Computed values

L21 Co₂GeSc by r2SCAN -> net magnetic moment 0.00 μB per atom
Ti3Ir (Immm) by r2SCAN -> net magnetic moment 0.00 μB per atom
AgF₈Na₂Ti (Cmmm, orthorhombic) by r2SCAN -> net magnetic moment 0.00 μB per atom
F₈Li₂NpSr (C2, monoclinic) by r2SCAN -> net magnetic moment 0.25 μB per atom
GeS₄Te₄V₄ (F4̄3m, cubic) by r2SCAN -> net magnetic moment 0.00 μB per atom
Co₅TeY₁₂ (Immm, orthorhombic) by r2SCAN -> net magnetic moment 0.11 μB per atom
Br₈KRb₂U (P2/m, monoclinic) by r2SCAN+U -> net magnetic moment 0.08 μB per atom
B₂MnTa (Pnma, orthorhombic) by r2SCAN -> net magnetic moment 0.00 μB per atom
Mg2VPt9 (P4/mmm) by r2SCAN -> net magnetic moment 0.00 μB per atom
F₆FeRh (P3̄1c, trigonal) by r2SCAN+U -> net magnetic moment 0.62 μB per atom
MnO₁₀Si₄Sr (P4/ncc, tetragonal) by r2SCAN+U -> net magnetic moment 0.00 μB per atom
Ba₆Mg₇ (R3̄m, rhombohedral) by r2SCAN -> net magnetic moment 0.00 μB per atom
Br₆Ge₂Mn (C2/m, monoclinic) by r2SCAN+U+rVV10 -> net magnetic moment 0.00 μB per atom
AgAu₂Ti (P4/mmm, tetragonal) by r2SCAN -> net magnetic moment 0.25 μB per atom
Ti2Fe2IrPdAl2 (P-4m2) by r2SCAN -> net magnetic moment 0.00 μB per atom
Ni5IrCu2 (Immm) by r2SCAN -> net magnetic moment 0.48 μB per atom